Computed values

Formula & Space group & Case & Functional & Remark & Result \\
\hline
Zr$_6$NO$_2$ & Pnnm, no. 58 & - & HISS & - & density of states within about 0.4 eV of the Fermi energy 0.344 states/eV per atom \\
MgMnC2O6 & R-3 & - & TASK & - & largest atomic spin magnetic moment 4.671 μB \\
BaSr intermetallic & P6$_3$/mmc, no. 194 & V$_{Ba}^{×}$, 36-atom cell & HSE06 hybrid DFT & - & density of states within about 0.4 eV of the Fermi energy 1.262 states/eV per atom \\
Ba3Sc2TaO9 & P-3m1 & neutral Ta interstitial, 30-atom cell, from the pure elements & PET-MAD-S 1.6 (machine-learned potential) & - & energy of formation 1.50 eV \\
BaRuO$_4$F & C2/m, no. 12 & V$_{F}^{×}$, 28-atom cell & r2SCAN meta-GGA & - & avg. 1NN radial relaxation around the defect (+ outward, − inward) 0.358 Å; greatest distance moved by any host atom 1.398 Å \\
NiAgF2 & R-3m & (11-20) surface, 7.3 Å film & r2SCAN meta-GGA & - & largest atomic spin magnetic moment 1.742 μB \\
calcium iron carbide CaFeC & P4/nmm, no. 129 & (100) slab, 12.0 Å film & optB86b-vdW & doubtful: it includes the strain energy of another functional's geometry & surface energy per unit area 1.68 J/m² \\
magnesium tantalum selenide MgTa$_2$Se$_4$ & Pnnm, no. 58 & - & HSE06 hybrid DFT & - & calculated band gap 0.79 eV \\
Y$_4$SnSbSe$_2$ & P2/m, no. 10 & - & r2SCAN meta-GGA & - & average distance from Se to its 6 nearest neighbors 2.991 Å \\
NbNi$_2$Te$_2$Se & P2$_1$/m, no. 11 & freestanding sheet, 2 layers & rVV10 & - & work function 4.79 eV \\
Cs2SrPb2Se4 & C2/m & (100) surface, 8.3 Å film & DFT (PBEsol) & - & calculated E$_g$ (direct) 1.629 eV \\
indium vanadium selenide InVSe$_2$ & P-6m2, no. 187 & (11-20) slab, 9.8 Å film & HISS & - & calculated band gap 0.00 eV \\
Al$_2$PAs & R3m, no. 160 & V$_{As}^{×}$ (site 4 of 4), 48-atom cell, from the pure elements & HSE06 hybrid DFT & doubtful: it includes the strain energy of another functional's geometry & energy of formation 4.57 eV \\
Hf3Sn2S3Se7 & P3m1 & As substituting for S (site 2 of 3), 1 in 9 & r²SCAN+D3(BJ) & - & unit-cell parameter a 3.747 Å; cell parameter along the c axis 30.47 Å; average distance from the dopant site to its 3 nearest neighbors 2.646 Å; relative variation of the volume per atom -0.508 % \\
PtNi$_2$Cu$_3$ intermetallic & P-6m2, no. 187 & (11-20) slab, 3.9 Å film & HISS & - & net magnetic moment μ 0.40 μB per atom \\
Ti$_5$RhPd$_4$ intermetallic & P4/mmm, no. 123 & (101) slab, 8.4 Å film & DFT (PBEsol) & - & work function 4.04 eV \\
magnesium manganese phosphide MgMnP & P4/nmm, no. 129 & - & PBEsol+DMFT & - & maximum dynamically screened moment of a d shell in the paramagnetic state 2.352 μB; max. d-shell μ$_{inst}$ 2.826 μB \\
In$_4$NPAs$_2$ & Pm, no. 6 & Sb$_{P}$, 1 in 4 & HISS+SOC & - & calculated HOMO-LUMO gap 0.143 eV \\
zinc tantalum oxide Zn$_3$Ta$_2$O$_8$ & C2/c, no. 15 & Hg$_{Zn}$ (site 2 of 2), 1 in 6 & WC & doubtful: it includes the strain energy of another functional's geometry & substitution energy 2.35 eV \\
scandium ruthenium germanide Sc$_4$Ru$_7$Ge$_6$ & Im-3m, no. 229 & As$_{Ge}$, 1 in 12 & DFT (PBEsol) & - & substitution energy -0.53 eV \\
La$_6$NO$_5$ & C2/m, no. 12 & V$_{O}^{×}$ (site 2 of 3), 36-atom cell, from the pure elements & r2SCAN meta-GGA & - & energy of formation 6.89 eV \\
RbSr$_2$O$_6$I & R-3, no. 148 & Se$_{I}$, 1 in 4 & r2SCAN meta-GGA & doubtful & substitution energy 1.11 eV \\
NiCuSn2 & P-3m1 & Al substituting for Sn, 1 in 18 & BEEF-vdW & - & density of states within about 0.4 eV of the Fermi energy 0.403 states/eV per atom \\
Ca$_2$BN & C2/m, no. 12 & V$_{Ca}^{×}$ (3-fold site), 24-atom cell, from the pure elements & AM05 & doubtful: it includes the strain energy of another functional's geometry & energy of formation 2.38 eV \\